Within PBEsol, a neutral tin vacancy (V_{Sn}) in orthorhombic Ca3SnF2 in No. 63 (24-atom cell) (remark: doubtful: the moment doesn't fit the electron count, so bands are partly filled on this k-mesh) is found to have a total magnetic moment per cell of 1.851 μB and a largest single-site spin moment (m_max) of 0.039 μB.
Substitutional niobium on the zirconium site (Nb_{Zr}) in cubic MgZrF6 (1 in 4) was studied in TM, where its total magnetic moment per cell equals 1 μB and its largest single-site spin moment (m_max) equals 0.809 μB.
Substitutional nitrogen on the oxygen site (N_{O}) (site 1 of 3) in tetragonal AlHfNbO6 in No. 102 (4.17% N) was studied in SOGGA, where its total magnetic moment per cell equals 1 μB and its largest single-site spin moment (m_max) equals 0.518 μB.
Within r²SCAN+rVV10, Cr substituting for Si in stishovite (SiO2) in P42/mnm (1 in 16) is found to have a total magnetic moment per cell of 2 μB and a largest single-site spin moment (m_max) of 1.775 μB.
Substitutional cadmium on the iron site (Cd_{Fe}) in rhombohedral Bi2FeAlO6 in No. 148 (1 in 4) was studied in LDA (remark: not the ground state), where its total magnetic moment per cell equals 14 μB and its largest single-site spin moment (m_max) equals 3.833 μB.
Within r2SCAN, Au substituting for Be in BeH2O2 in P212121 (1 in 8) is found to have a total magnetic moment per cell of 1 μB and a largest single-site spin moment (m_max) of 0.403 μB.
Within r2SCAN, a neutral arsenic-on-indium antisite (As_{In}) (site 4 of 4) in rhombohedral In6PAs5 in No. 146 (48-atom cell) is found to have a total magnetic moment per cell of 0.000 μB and a largest single-site spin moment (m_max) of 0.000 μB.
Within LDA, a neutral selenium-on-lead antisite (Se_{Pb}) (site 4 of 6) in monoclinic Pb6SnSe4Te3 in No. 8 (42-atom cell) (remark: doubtful: the moment doesn't fit the electron count, so bands are partly filled on this k-mesh) is found to have a total magnetic moment per cell of 0.888 μB and a largest single-site spin moment (m_max) of 0.335 μB.
Within BLYP, substitutional zinc on the molybdenum site (Zn_{Mo}) (site 2 of 2) in β-MgMoO4 in No. 12 (1 in 4) is found to have a total magnetic moment per cell of 4 μB and a largest single-site spin moment (m_max) of 1.361 μB.
Within PBEsol, substitutional ruthenium on the iron site (Ru_{Fe}) in monoclinic MgFe2O4 in No. 10 (1 in 8) is found to have a total magnetic moment per cell of 2 μB and a largest single-site spin moment (m_max) of 3.332 μB.
Substitutional molybdenum on the niobium site (Mo_{Nb}) (6-fold site) in Dion–Jacobson layered perovskite CsSr2Nb3O10 (1 in 6) was studied in PBEsol (remark: doubtful), where its total magnetic moment per cell equals 0.125 μB and its largest single-site spin moment (m_max) equals 0.056 μB.
Substitutional indium on the nickel site (In_{Ni}) in tetrataenite (NiFe) (1 in 16) was studied in r²SCAN+rVV10 (remark: doubtful), where its total magnetic moment per cell equals 55.04 μB.
Fe substituting for V in Hf2VTe6 in P-1 (1 in 4) was studied in HISS, where its total magnetic moment per cell equals 7.579 μB and its largest single-site spin moment (m_max) equals 3.175 μB.
Within PBEsol, Bi substituting for Te (site 2 of 4) in CdZn6Se3Te4 in Cm (1 in 12) (remark: doubtful: the moment doesn't fit the electron count, so bands are partly filled on this k-mesh) is found to have a total magnetic moment per cell of 0.572 μB and a largest single-site spin moment (m_max) of 0.105 μB.
Within EV93, substitutional antimony on the magnesium site (Sb_{Mg}) (5-fold site) in tetragonal Mg3BN3 in No. 123 (1 in 24) (remark: doubtful) is found to have a total magnetic moment per cell of 0.002 μB and a largest single-site spin moment (m_max) of 0.001 μB.
Al substituting for Mo (site 2 of 2) in β′-MoO3 in P21/c (1 in 8) was studied in AM05, where its total magnetic moment per cell equals 3 μB and its largest single-site spin moment (m_max) equals 0.894 μB.